{"formula": "m-ZrO₂", "case": "niobium–vacancy complex (Nb(Zr)–Va(O)), charge -2, spin 1/2, on the O site with 4 Zr at a mean 2.21 Å, about C1 symmetry, nucleus: Zr with 6 O at 2.11 to 2.24 Å, 3.12 Å from the atom with the most spin", "xc": "PBEsol on HSE06 geometries", "remark": "hardly checked against measurements for such a metal; the isotropic part lacks core polarization", "⁹¹Zr anisotropic hyperfine coupling constant b (A∥ = a + 2b) [MHz]": 3.10}